Simulation summary

Ti8O2N3 in C2/m, no. 12, neutral N vacancy (V_N); r²SCAN; net magnetic moment of the vacancy supercell relative to the pristine supercell: 0.00 μ_B